hexagonal CSi3 [P-6m2], +1.5% equibiaxial strain in (0001) / PET-OMat-S (machine-learned potential) (remark: without LO-TO splitting) / highest phonon wavenumber at q = 0 (without LO–TO splitting) 755 1/cm